When Ag3 F7 Hf1 (space group Cm) is calculated with DD-r²SCANH with spin-orbit coupling, the DD-r2SCANH minimum direct gap minus fundamental gap is 0.06 eV.
We ran DD-r²SCANH with spin-orbit coupling on Be2 Se3 Zn1 (space group Cc) and found that its DD-r2SCANH minimum direct gap minus fundamental gap is 0.42 eV.
When CuC₂N₃ (copper(I) dicyanamide) (space group Cmcm) is calculated with DD-r²SCANH with spin-orbit coupling, the DD-r2SCANH minimum direct gap minus fundamental gap is 0.16 eV.
When O4 Pb1 Zr1 (space group P2/c) is calculated with DD-r²SCANH with spin-orbit coupling, the DD-r2SCANH minimum direct gap minus fundamental gap is 0.17 eV.
When Ru2 S3 Se1 (space group P2₁) is calculated with DD-r²SCANH with spin-orbit coupling, the DD-r2SCANH minimum direct gap minus fundamental gap is 0.32 eV.
We ran DD-r²SCANH with spin-orbit coupling on defect stannite HgIn₂Te₄ and found that its DD-r2SCANH minimum direct gap minus fundamental gap is 0.00 eV.
When N2 O3 Ti3 (space group Cmcm) is calculated with DD-r²SCANH, the DD-r2SCANH minimum direct gap minus fundamental gap is 0.11 eV.
When Al2 P1 Sb1 (space group I4̄2d) is calculated with DD-r²SCANH with spin-orbit coupling, the DD-r2SCANH minimum direct gap minus fundamental gap is 0.00 eV.
When Ag1 Cd1 Cu1 S4 Si1 (space group I4̄) is calculated with DD-r²SCANH with spin-orbit coupling, the DD-r2SCANH minimum direct gap minus fundamental gap is 0.00 eV.
We ran DD-r²SCANH with spin-orbit coupling on O4 Pt1 Sn1 (space group P2/m) and found that its DD-r2SCANH minimum direct gap minus fundamental gap is 0.00 eV.
When Ba1 Ge2 P2 (space group P4₂mc) is calculated with DD-r²SCANH with spin-orbit coupling, the DD-r2SCANH minimum direct gap minus fundamental gap is 0.12 eV.
When RbCu3S2 (space group C2/m) is calculated with DD-r²SCANH with spin-orbit coupling, the DD-r2SCANH minimum direct gap minus fundamental gap is 0.04 eV.
We ran DD-r²SCANH with spin-orbit coupling on Cu2SiS3 (space group Cc) and found that its DD-r2SCANH minimum direct gap minus fundamental gap is 0.00 eV.
We ran DD-r²SCANH with spin-orbit coupling on Se4 Sn1 Sr2 (space group Ama2) and found that its DD-r2SCANH minimum direct gap minus fundamental gap is 0.00 eV.
We ran DD-r²SCANH with spin-orbit coupling on Ge1 O5 Sr3 (space group P4/ncc) and found that its DD-r2SCANH minimum direct gap minus fundamental gap is 0.00 eV.
When Cd5 S4 Se1 (space group I4̄m2) is calculated with DD-r²SCANH with spin-orbit coupling, the DD-r2SCANH minimum direct gap minus fundamental gap is 0.00 eV.
We ran DD-r²SCANH on K3 O8 P2 Sc1 (space group P3̄m1) and found that its DD-r2SCANH minimum direct gap minus fundamental gap is 0.10 eV.
When zircon-type ErAsO₄ is calculated with DD-r²SCANH (remark: 4f levels left out), the DD-r2SCANH minimum direct gap minus fundamental gap is 0.00 eV.
When ε-Ag2V4O11 (space group C2/m) is calculated with DD-r²SCANH with spin-orbit coupling, the DD-r2SCANH minimum direct gap minus fundamental gap is 0.18 eV.
We ran DD-r²SCANH with spin-orbit coupling on SrZnO₂ (strontium zincate) (space group Pnma) and found that its DD-r2SCANH minimum direct gap minus fundamental gap is 0.00 eV.
We ran DD-r²SCANH with spin-orbit coupling on Sb1 Si1 Te3 (space group R3̄) and found that its DD-r2SCANH minimum direct gap minus fundamental gap is 0.01 eV.
When MgSnP2 (space group I-42d) is calculated with DD-r²SCANH with spin-orbit coupling, the DD-r2SCANH minimum direct gap minus fundamental gap is 0.00 eV.
We ran DD-r²SCANH with spin-orbit coupling on Ba1 Bi1 K1 O6 W1 (space group F4̄3m) and found that its DD-r2SCANH minimum direct gap minus fundamental gap is 0.00 eV.
We ran DD-r²SCANH with spin-orbit coupling on olivine-type Mg₂SnSe₄ and found that its DD-r2SCANH minimum direct gap minus fundamental gap is 0.08 eV.